Q: What does HSE06 on r²SCAN+rVV10 geometries give for the polar Pca2₁ phase of Hf₀.₇₅Zr₀.₂₅O₂ with 3.12 cat.% Ca and compensating vacancies on 1.56% of O sites (fully relaxed, one Hf₂₃Zr₈CaO₆₃ SQS, uniform switching through the tetragonal P4_2/nmc structure) (remark: not checked against measurements)?
A: The switching barrier is 53.5 meV per formula unit.

Q: What does HSE06 on r²SCAN+rVV10 geometries give for orthorhombic (oIII, Pca2_1) ZrO₂ with 3.12% of its oxygen sites left vacant without charge compensation (biaxially strained (+2%) (111) film, Zr₃₂O₆₂ cell, single-domain reversal with O anions crossing the cation planes, through the Pbcm structure) (remark: not checked against measurements)?
A: The switching barrier is 173.5 meV per formula unit.

Q: What does r²SCAN give for wz-AlN:Li,Si with 8.33% Li and 16.7% Si as percentages of all cation sites (zero stress, single Al₃₆Si₈Li₄N₄₈ SQS, homogeneous polarization switching via the nonpolar h-BN-like phase) (remark: not checked against measurements)?
A: The switching barrier is 268.7 meV per formula unit, the energy of the reversed state relative to the start, with the dopants left in place is -2.9 meV per formula unit and the spontaneous polarization (half the charge switched along c) is 139.3 μC/cm².

Task: estimate the r²SCAN+rVV10 result for polar orthorhombic (Pca21) HfO2 with Mg on 6.25% of the cation sites and W on 6.25% of the cation sites (stress-free, one quasi-random Hf28Mg2W2O64 cell, uniform polarization reversal through the tetragonal structure) (remark: not checked against measurements; the tetragonal structure is distorted).
Answer: switching barrier 64.6 meV per formula unit, energy of the reversed state relative to the start, with the dopants left in place -3.4 meV per formula unit and spontaneous polarization (half the charge switched along c) 53.6 μC/cm²

Task: estimate the r²SCAN result for polar orthorhombic (Pca21) ZrO2 with Zn on 3.12% of the cation sites and compensating vacancies on 1.56% of the O sites ((001) film at -2% biaxial strain, one quasi-random Zr31ZnO63 cell, uniform polarization reversal with oxygen crossing the cation planes, through Pbcm) (remark: not checked against measurements).
Answer: switching barrier 122.5 meV per formula unit, energy of the reversed state relative to the start, with the dopants left in place 0.0 meV per formula unit and spontaneous polarization (half the charge switched along c) 64.6 μC/cm²

Q: What does r²SCAN+rVV10 give for Pca2₁ ZrO₂ with 3.12% La on cation sites and 1.56% Cl on anion sites (unstressed, one Zr₃₁LaO₆₃Cl SQS, uniform polarization inversion, SA-type oxygen displacement across the cation planes, Pbcm structure on the path) (remark: not checked against measurements)?
A: The switching barrier is 127.5 meV per formula unit, the energy of the reversed state relative to the start, with the dopants left in place is 18.0 meV per formula unit and the spontaneous polarization (half the charge switched along c) is 63.9 μC/cm².

Q: What does LDA give for wurtzite AlN doped with Zr (6.25% of cation sites), charge-compensated by cation vacancies (2.08% of cation sites) ((0001) thin film, in-plane biaxial strain +3%, one Al₄₄Zr₃N₄₈ quasirandom supercell, homogeneous ferroelectric switching along the path through the planar h-BN-like configuration) (remark: not checked against measurements)?
A: The switching barrier is 109.7 meV per formula unit, the energy of the reversed state relative to the start, with the dopants left in place is 0.1 meV per formula unit and the spontaneous polarization (half the charge switched along c) is 108.4 μC/cm².

Q: What does LDA give for wurtzite AlN with Zn on 16.7% of the cation sites and Si on 16.7% of the cation sites ((0001) film at -1% biaxial strain, one quasi-random Al32Zn8Si8N48 cell, uniform polarization reversal through the layered hexagonal structure) (remark: not checked against measurements)?
A: The switching barrier is 553.8 meV per formula unit, the energy of the reversed state relative to the start, with the dopants left in place is 0.3 meV per formula unit and the spontaneous polarization (half the charge switched along c) is 144.6 μC/cm².